Calculated properties

compound & symmetry & case & method & remark & result & measured \\
\hline
scandium niobate (ScNbO$_4$) & P$\bar{4}$m2, no. 115 & - & WC & doubtful & conduction-band effective mass 0.62 m_e & - \\
barium aluminum tantalate (Ba$_2$AlTaO$_6$) & P4/mmm, no. 123 & -2% biaxial strain in the (001) plane & DFT (PBEsol) & without LO-TO splitting & top zone-centre optical mode 665 1/cm & - \\
zirconium silicate (ZrSiO$_4$) & P$\bar{4}$m2, no. 115 & - & r2SCAN meta-GGA & - & ΔE$_f$ -2.77 eV per atom & ZrSiO4 (zircon, I41/amd): formation enthalpy -2033.4 kJ/mol \\
sodium manganese fluoride (Na$_2$MnF$_6$) & P$\bar{3}$m1, no. 164 & - & PBE+U & - & total magnetic moment per atom 0.33 μ_B/atom & - \\
CoCuAl intermetallic & Imma, no. 74 & - & DFT (PBEsol) & - & volume per atom 12.2 Å3/atom & - \\
Li2CdSnS4 & Pmn21 & +3.6% biaxial strain in the (001) plane, other dimensions held & DFT (PBEsol) & - & mean NN distance 2.450 angstrom; distance from lithium to the closest atom in its first coordination shell 2.467 angstrom; maximum first-shell Li–neighbour separation r$_{max}$ 2.554 angstrom & - \\
Ti4MoCN4 & R3m & - & DFT (PBE) & - & ΔE$_f$ -1.34 eV per atom & - \\
BiSbSeTe$_2$ & R3m, no. 160 & +2.4% biaxial strain in the (0001) plane & PET-OMat-S+D3(BJ) (machine-learned potential) & - & E(ε) − E(0) 7.950 meV per atom; average in-plane stress (σ$_{xx}$ + σ$_{yy}$)/2 (tensile > 0) 1.607 GPa & - \\